| Compound | Case | Method | Remark | log10 k (k in s⁻¹) at 200 °C | log10 k (k in s⁻¹) at 300 °C | log10 k (k in s⁻¹) at 400 °C |
|---|---|---|---|---|---|---|
| inward migration of F at Si-terminated C49-TiSi2(021) | axes a < c < b, 1.2 F atoms/nm², from its most stable site on the surface to that up to 2.37 Å deep | rev-vdW-DF2 + harmonic transition-state theory | not checked against measurements; the real surface would probably be partly covered by its own adatoms | -21.6 | -15.6 | -11.4 |
| O penetration into NiSi(010) (Ni/Si termination) | axes b < a < c, the most weakly bound atom of an adsorbed layer of 10.4 O atoms/nm² (6 per cell), with the others left on the surface, from its most stable site on the surface to that up to 2.15 Å deep | BEEF-vdW + harmonic transition-state theory on rescaled rev-vdW-DF2 geometries and vibrations | not checked against measurements; a whole plane shifted sideways, so it may depend on the slab's size | -13.0 | -8.5 | -5.3 |
| inward diffusion of F at the Si/Ti-terminated Ti5Si3(0001) surface | 2.1 F atoms/nm², from its most stable site up to 2.15 Å deep to that 2.15 to 4.3 Å deep | rev-vdW-DF2 + harmonic transition-state theory | not checked against measurements; not fully relaxed | -5.8 | -2.6 | -0.3 |